Calculated properties

Crystal & System & Theory & Remark & Result \\
\hline
amorphous SiO$_{2}$ with 4.1 OH groups/nm² & C atom (in C3H8ClOSi; bonded to 2 H, C and Si) of the adsorbed product of the step O-Si(nPr)Cl2* + H2O → O-Si(nPr)Cl(OH)* + HCl (earlier: Si(nPr)Cl3 binds at O-H and loses Cl as HCl), areal coverage of 0.69 per square nanometer & HSE06 ΔSCF on r2SCAN+rVV10 geometries & not checked against measurements; one small patch, and a learned potential made the glass; the surface is metastable, as it has a lower form; the product may have lower forms & core-level C 1s binding-energy shift (relative to C bonded to 2 H, C and Si in gaseous Si(nPr)Cl3) -0.62 eV \\
Ru(0001) with one fcc-bound H atom per top-layer Ru atom & C atom (in C4HF6; bonded to F and 2 C) of reacted hexafluorobutadiene (turned into C4HF6 (with H from the slab, on Ru)), areal coverage of 0.99 per square nanometer & RPBE ΔSCF on r2SCAN+rVV10 geometries & not checked against measurements; other products may be lower & core-level C 1s binding-energy shift (relative to C bonded to 2 C and F in gaseous C4F6, after adding the adsorbate-free surface's work function) -2.48 eV \\